crystal; symmetry; case; theory; remark; result
ZnGaInO4; P2/m; antisite zinc on the gallium sublattice paired with interstitial hydrogen, no cation disorder, net spin moment per supercell 1 μB in charge state +1 and 0 μB in charge state 0; DD-r2SCAN; -; "ΔQ (+1/0) 3.29 amu^½ Å; largest atomic displacement between the +1 and 0 charge states 0.28 Å"
Si0.5Ge0.5(100) with Si–OH and Ge–H on every dimer, alternating sides along the dimer row; -; "Cl atom (in Cl2HMoO2; bonded to Mo; accepting an H bond from O; one of 2 alike) of reacted MoO2Cl2 (split into Cl2MoO (on Ge and H) and O (on Ge and Si)), adsorption density 0.82 nm⁻²"; PBEsol ΔSCF on r2SCAN+rVV10 geometries; "its lab check passed, but had no case like this; one random arrangement of the alloy; other products may be lower"; E_B(Cl 2p3/2) (adsorbate-free surface E_vac = 0, calibrated to one experimental line) 202.58 eV
antipolar orthorhombic (Pbca) ZrO2 with Sn on 3.12% of the cation sites; -; stress-free, one quasi-random Zr31SnO64 cell; r²SCAN; not checked against measurements; energy referenced to the polar Pca21 structure -8.8 meV per formula unit
EtSH adsorbed on GaN(0001), with NH2 on three in four of the top Ga atoms and NH3 on the rest; -; molecular adsorbate, areal density 0.95 nm⁻²; r2SCAN+rVV10; the slab has an unscreened polarization field; "adsorption-induced deformation energy of the surface 0.01 eV; ΔE_def of the adsorbate 0.00 eV; interaction energy between the deformed adsorbate and the deformed surface -0.41 eV; nonlocal dispersion component of E_ads -0.22 eV"
(0001) surface of α-quartz (SiO2) with 9.7 geminal silanol groups per nm²; -; "Cl atom (bonded to Al; accepting an H bond from O) of intact adsorbed AlMe2Cl, adsorption density 0.70 nm⁻²"; r2SCAN+rVV10; -; "internuclear distance of the chlorine-aluminum bond 2.20 Å; H···acceptor distance of the hydrogen bond accepted from O 2.11 Å; height h above the top non-H atom of the adsorbate-free slab 1.9 Å"
subsurface interstitial H under the Ni-terminated δ-Ni2Si(100) surface; -; axes b < a < c, 1.9 H atoms/nm², most stable site up to 2.15 Å deep; rev-vdW-DF2; -; "H local vibrational mode (LVM) frequency, lowest of three, host frozen 867 cm⁻¹; vibrational wavenumber of H in the frozen host (intermediate mode of three) 1021 cm⁻¹; highest of the three vibrational frequencies of H (host atoms fixed) 1249 cm⁻¹"
Si(100)-(2×1) with two H atoms per dimer, one at each end; -; Zr atom (bonded to 4 Cl and H) of intact adsorbed ZrCl4, adsorption density 0.85 nm⁻²; r2SCAN on r2SCAN+rVV10 geometries; less sure, as electrons probably drifted into a level that the hole pulls down; "atoms-in-molecules (AIM) charge on Zr with the core vacancy present and its charge counted 2.21 e; extra electrons in the adsorbate's Bader volumes with the core hole relative to the ground state (overestimate of charge transfer) 0.22"
NiSi2; Fm-3m; free-standing 1.24 nm thick (111) film, 12 atomic layers, both faces Si-terminated and cut 0.78 Å above the next Ni layer, with 8 F atoms/nm² adsorbed in an ordered layer on the top face; r²SCAN; -; "vertical distance of fluorine above the slab's uppermost atom 1.60 Å; minimum distance between adsorbed F and its nearest Si neighbor 1.60 Å"